Simulation summary

crystal & case & theory & remark & result \\
\hline
C_O with added H near the a-Al2O3/a-InGaZnO4 interface & 1.2 Å into the a-InGaZnO4 from interface 1 & HSE06 hybrid DFT & one site in one model; the passivant doesn't stay bonded at the defect; its depth differs with its charge & spin-only total magnetic moment of the supercell, charge state +5 0.00 μB \\
O vacancy with added F near the amorphous HfO2/amorphous Al2O3 interface & 1.9 Å into the a-HfO2 from interface 1 & HSE06 hybrid DFT & one site in one model & spin-only total magnetic moment of the supercell, charge state -1 0.00 μB; shortest bond length of the F atom, to Hf, charge state -1 2.041 Å; atomic charge of F in the intrinsic atomic orbital basis, charge state -1 -0.48 e \\
Ga-site vacancy close to the interface of Si3N4 on the polar Al0.25Ga0.75N faces & IF 1, metal-face (0001) Al0.25Ga0.75N against Si3N4, depth 5.8 Å in Al0.25Ga0.75N, NN: 4 N & HSE06 hybrid DFT & one site in one model; the defect moves or rebonds away from this site & spin-only total magnetic moment of the supercell, charge state +2 1 μB; minimum N–N distance across the vacancy (q = +2) 1.43 Å; maximum on-site spin moment from Hirshfeld partitioning, on N, charge state +2 0.60 μB \\
an O vacancy with 2 N in place of 2 O beside it near the interface of amorphous Al2O3 on amorphous SiO2 & 1.2 Å into the amorphous Al2O3 from interface 1 & HSE06 hybrid DFT & one site in one model & spin-only total magnetic moment of the supercell, charge state -4 0.00 μB \\
interstitial H close to the interface of HfO2 on the In-terminated (001) surface of InP & 4.5 Å into the InP from interface 2, the lower cation-terminated (001) face of InP against HfO2, bonded to 1 H at charge +1, bonded to 1 In at charge -1 & HSE06 hybrid DFT & one site in one model; its depth differs with its charge & spin-only total magnetic moment of the supercell, charge state -1 0.00 μB; shortest bond length of the H atom, to In, charge state -1 1.843 Å; atomic charge of H in the intrinsic atomic orbital basis, charge state -1 -0.24 e \\
C_Si near the interface of SiO2 with the polar (0001) and (000-1) faces of 4H-SiC & 0.9 Å into the amorphous SiO2 from interface 2, the C face, (000-1), of 4H-SiC against SiO2, at a site bonded to 1 C + 3 O & HSE06 hybrid DFT & one site in one model & spin-only total magnetic moment of the supercell, charge state 0 0.00 μB; shortest bond length of the C atom, to O, charge state 0 1.377 Å; atomic charge of C in the intrinsic atomic orbital basis, charge state 0 0.63 e \\
interstitial H atom near the interface of a HfSiO4 layer on Si(001) & 7.6 Å into amorphous HfSiO4 from interface 2 (lower Si(001)/HfSiO4 interface), bonded to 1 O at charge +1 and to 1 Si at charge -1 & HSE06 hybrid DFT & one site in one model & spin-only total magnetic moment of the supercell, charge state +1 0.00 μB; shortest bond length of the H atom, to O, charge state +1 0.964 Å; atomic charge of H in the intrinsic atomic orbital basis, charge state +1 0.42 e \\
V_PH complex close to the In0.5Ga0.5As(pseudomorphic)/InP(001) interface & within InP, 2.3 Å from interface no. 1 & HSE06 hybrid DFT & one site in one model & spin-only total magnetic moment of the supercell, charge state -2 0.00 μB; shortest bond length of the H atom, to In, charge state -2 1.740 Å; atomic charge of H in the intrinsic atomic orbital basis, charge state -2 -0.15 e \\
Zn on Si's site near the interface of pseudomorphic Si0.75Ge0.25 on Si(001) & 2.0 Å from interface 1 on the Si0.75Ge0.25 side, site with 4 Si neighbors & HSE06 hybrid DFT & one site in one model & spin-only total magnetic moment of the supercell, charge state -2 0.00 μB; shortest bond length of the Zn atom, to Si, charge state -2 2.349 Å; atomic charge of Zn in the intrinsic atomic orbital basis, charge state -2 1.26 e \\
an O vacancy near the interface of amorphous La2O3 on amorphous HfO2 & 1.2 Å into the amorphous HfO2 from interface 2, at a site bonded to 3 Hf + 1 La & HSE06 hybrid DFT & one site in one model & spin-only total magnetic moment of the supercell, charge state 0 0.00 μB; minimum Hf–Hf distance across the vacancy (q = 0) 3.10 Å \\
an O vacancy with added F near the interface of amorphous Hf0.5Zr0.5O2 on amorphous SiO2 & 0.3 Å into the amorphous Hf0.5Zr0.5O2 from interface 1 & HSE06 hybrid DFT & one site in one model & spin-only total magnetic moment of the supercell, charge state +1 0.00 μB; shortest bond length of the F atom, to Si, charge state +1 1.627 Å; atomic charge of F in the intrinsic atomic orbital basis, charge state +1 -0.50 e \\
gallium substituting for hafnium near the interface of amorphous HfO2 on amorphous In3GaZn2O8 & layer: amorphous HfO2, distance from interface 1: 5.8 Å, bonded atoms: 6 O & HSE06 hybrid DFT & one site in one model & spin-only total magnetic moment of the supercell, charge state +1 0.00 μB; shortest bond length of the Ga atom, to O, charge state +1 1.907 Å; atomic charge of Ga in the intrinsic atomic orbital basis, charge state +1 1.05 e \\
V_O–N complex near the a-SiO2/a-InGaZnO4 interface, model 2 & 0.5 Å into the a-SiO2 from interface 2 & HSE06 hybrid DFT & one site in one model & spin-only total magnetic moment of the supercell, charge state +3 0.00 μB; atomic charge of N in the intrinsic atomic orbital basis, charge state +3 -0.20 e \\
oxygen vacancy near the a-ZrO2/a-Al2O3 interface & layer: amorphous ZrO2, distance from interface 1: 2.0 Å, bonded atoms: 3 Zr & HSE06 hybrid DFT & one site in one model & spin-only total magnetic moment of the supercell, charge state -1 1 μB; minimum Zr–Zr distance across the vacancy (q = -1) 3.23 Å; maximum on-site spin moment from Hirshfeld partitioning, on Zr, charge state -1 0.36 μB \\
zinc substituting for aluminum near the interface of amorphous Al2O3 on amorphous InGaZn4O7 & layer: amorphous Al2O3, distance from interface 2: 0.9 Å, bonded atoms: 5 O & HSE06 hybrid DFT & one site in one model & spin-only total magnetic moment of the supercell, charge state -1 0.00 μB; shortest bond length of the Zn atom, to O, charge state -1 1.966 Å; atomic charge of Zn in the intrinsic atomic orbital basis, charge state -1 1.54 e \\
interstitial O atom near the interface of a HfO2 layer on Si(001) & 0.7 Å into the Si from interface 1, the upper (001) face of Si against HfO2, bonded to 2 Hf + 1 Si at charge 0, bonded to 3 Hf at charge -2 & HSE06 hybrid DFT & one site in one model; the defect moves or rebonds away from this site & spin-only total magnetic moment of the supercell, charge state 0 0.00 μB; shortest bond length of the O atom, to Si, charge state 0 1.628 Å; atomic charge of O in the intrinsic atomic orbital basis, charge state 0 -0.86 e \\
V_N + 2F defect close to the interface of SiO2 on the polar faces of Al0.25Ga0.75N & 1.3 Å from interface 1 on the Al0.25Ga0.75N side, metal-face Al0.25Ga0.75N(0001) in contact with SiO2 & HSE06 hybrid DFT & one site in one model & spin-only total magnetic moment of the supercell, charge state 0 1 μB; maximum on-site spin moment from Hirshfeld partitioning, on Ga, charge state 0 0.54 μB \\
interstitial H near the interface of pseudomorphic Ge on Si(001) & 6.8 Å into the Si from interface 1, bonded to 2 Si at charge +1, bonded to 1 Si at charge -1 & HSE06 hybrid DFT & one site in one model & spin-only total magnetic moment of the supercell, charge state 0 1 μB; shortest bond length of the H atom, to Si, charge state 0 1.624 Å; atomic charge of H in the intrinsic atomic orbital basis, charge state 0 -0.11 e; maximum on-site spin moment from Hirshfeld partitioning, on Si, charge state 0 0.17 μB \\
Cu interstitial near the amorphous Al2O3/amorphous InGa3Zn2O8 interface & 1.0 Å inside a-InGa3Zn2O8 from interface 2, O coordination number 4 (q = +3) and 2 (q = +1) & HSE06 hybrid DFT & one site in one model; the defect moves or rebonds away from this site & spin-only total magnetic moment of the supercell, charge state +3 0.00 μB; shortest bond length of the Cu atom, to O, charge state +3 1.777 Å; atomic charge of Cu in the intrinsic atomic orbital basis, charge state +3 1.42 e \\
one Si atom on free-standing monolayer h-BN with a single B vacancy & at the transition state for passing through & RPBE-D3(0) on r²SCAN+rVV10 geometries & - & total magnetic moment 1 μB \\
O vacancy with added H near the amorphous HfO2/amorphous InGaZnO4 interface & 0.8 Å into the a-InGaZnO4 from interface 1 & HSE06 hybrid DFT & one site in one model; the passivant doesn't stay bonded at the defect & spin-only total magnetic moment of the supercell, charge state +1 0.00 μB; shortest bond length of the H atom, to O, charge state +1 0.972 Å; atomic charge of H in the intrinsic atomic orbital basis, charge state +1 0.38 e \\
an O vacancy with added N near the interface of monoclinic HfO2(001) on amorphous SiO2 & 0.6 Å into the amorphous SiO2 from interface 1 & HSE06 hybrid DFT & one site in one model & spin-only total magnetic moment of the supercell, charge state +3 0.00 μB; shortest bond length of the N atom, to O, charge state +3 1.398 Å; atomic charge of N in the intrinsic atomic orbital basis, charge state +3 -0.16 e \\
O vacancy near the interface between amorphous HfO2 and monolayer WS2, HfO2 on top & layer: amorphous HfO2, distance from interface 2: 4.3 Å, bonded atoms: 4 Hf & HSE06+D3(BJ) & one site in one model & spin-only total magnetic moment of the supercell, charge state +1 1 μB; minimum Hf–Hf distance across the vacancy (q = +1) 3.08 Å; maximum on-site spin moment from Hirshfeld partitioning, on Hf, charge state +1 0.27 μB \\
vacant Al site near the boundary between Al2O3 and Al0.25Ga0.75N(0001) & 4.1 Å into Al0.25Ga0.75N from interface 2, N-polarity (000-1) face of Al0.25Ga0.75N touching Al2O3, 4 bonds to N & HSE06 hybrid DFT & one site in one model; the defect moves or rebonds away from this site & spin-only total magnetic moment of the supercell, charge state +3 0.00 μB; minimum N–N distance across the vacancy (q = +3) 1.27 Å \\
Cl_i near the SiO2/Si3N4 interface & amorphous SiO2 layer, 2.5 Å away from interface 2, bonded to 1 nitrogen when the charge is +1 and to 1 silicon when it is -1 & HSE06 hybrid DFT & one site in one model & spin-only total magnetic moment of the supercell, charge state -1 0.00 μB; shortest bond length of the Cl atom, to Si, charge state -1 2.373 Å; atomic charge of Cl in the intrinsic atomic orbital basis, charge state -1 -0.52 e \\
interstitial H near the interface of Al2O3 on Ge(001) & 0.9 Å into the amorphous Al2O3 from interface 1, the upper (001) face of Ge against Al2O3, bonded to 1 O at charge +1, bonded to 1 O at charge -1 & HSE06 hybrid DFT & one site in one model; the H stays a proton, with its electrons on the stack's own atoms & spin-only total magnetic moment of the supercell, charge state 0 1 μB; shortest bond length of the H atom, to O, charge state 0 1.046 Å; atomic charge of H in the intrinsic atomic orbital basis, charge state 0 0.38 e; maximum on-site spin moment from Hirshfeld partitioning, on Ge, charge state 0 0.44 μB \\
Si vacancy near the interface of a ZrO2/SiO2 stack on Si(001) & site coordinated to 4 Si in the Si layer, 7.2 Å below its upper (001) interface with SiO2 (interface 1) & HSE06 hybrid DFT & one site in one model & spin-only total magnetic moment of the supercell, charge state +1 1 μB; minimum Si–Si distance across the vacancy (q = +1) 3.55 Å; maximum on-site spin moment from Hirshfeld partitioning, on Si, charge state +1 0.47 μB \\
Cl interstitial near the amorphous HfO2/amorphous InGaZn4O7 interface & 3.2 Å into the amorphous InGaZn4O7 from interface 2, bonded to 3 Hf + 1 In + 1 Zn at charge +3, bonded to 2 Zn at charge -1 & HSE06 hybrid DFT & one site in one model & spin-only total magnetic moment of the supercell, charge state +1 0.00 μB; shortest bond length of the Cl atom, to O, charge state +1 1.667 Å; atomic charge of Cl in the intrinsic atomic orbital basis, charge state +1 0.20 e \\
O vacancy with added 2 Cl near the interface of SiO2 on Si(001) (model 2) & 0.8 Å deep in Si, measured from interface 1 & HSE06 hybrid DFT & one site in one model & spin-only total magnetic moment of the supercell, charge state +2 0.00 μB \\
Mo on N's site in free-standing monolayer h-BN & - & HSE06 hybrid DFT & the spin is unsure; such sites, shapes and spins missed their lab check & total spin moment, charge state +1 0.0 μB \\
interstitial O near the interface of amorphous HfO2 on amorphous InGa3Zn2O8 & 2.5 Å into the amorphous HfO2 from interface 1, bonded to 2 Hf + 1 O at charge +2, bonded to 3 Hf + 1 Zn at charge -2 & HSE06 hybrid DFT & one site in one model; the defect moves or rebonds away from this site & spin-only total magnetic moment of the supercell, charge state +1 1 μB; shortest bond length of the O atom, to Zn, charge state +1 1.959 Å; atomic charge of O in the intrinsic atomic orbital basis, charge state +1 -0.91 e; maximum on-site spin moment from Hirshfeld partitioning, on O, charge state +1 0.49 μB \\
As dangling bond (backed by two Ga and one As) with added F near the interface of Al2O3 on As-terminated GaAs(001) & 1.2 Å deep in GaAs, measured from interface 2, its As-terminated (001) bottom face adjoining Al2O3 & HSE06 hybrid DFT & one site in one model; the passivant doesn't stay bonded at the defect; the defect moves or rebonds away from this site; its depth differs with its charge & spin-only total magnetic moment of the supercell, charge state -2 0.00 μB; shortest bond length of the F atom, to Al, charge state -2 1.778 Å; atomic charge of F in the intrinsic atomic orbital basis, charge state -2 -0.49 e \\